Computed values

We ran r2SCAN with HSE06 band edges on the point defect O_i in O3-NaRhO2 (remark: further charges may be stable) and found that its unpaired-spin count for q = 0 is 0.00 and its unpaired-spin count for q = -1 is 1. We ran r2SCAN meta-GGA on melilite-type Sr2MnGe2OS6 and found that its net magnetization is 0.00 μ_B/atom.